DFT results

Task: estimate the MACE-MPA-0 (machine-learned potential) result for Nb$_3$Hf$_3$Si$_2$ (space group R32).
Answer: elastic stiffness c44 83.21 GPa

Task: estimate the PET-OMat-S (machine-learned potential) result for Si$_3$Sb$_4$ (space group P31c).
Answer: elastic stiffness c44 11.49 GPa, ν (Hill average) 0.325, polycrystalline longitudinal sound velocity 3.505 km/s, v$_t$ (polycrystal) 1.786 km/s and elastic Debye temperature θ$_D$ 191.4 K